Simulation summary

Crystal & Space group & Method & Formation energy [eV per atom] \\
\hline
rhombohedral Ga$_{3}$VO$_{7}$ & R3m, rhombohedral & DFT (r2SCAN) & -2.20 \\